[SevenNet-0 (machine-learned potential)] Y3AlInN5 [Imm2] (remark: doubtful: the cell and its end members may not have kept one structure): alloy formation enthalpy from the Immm parent compounds Y3In2N5 and Y3Al2N5 = 1.170 meV atom⁻¹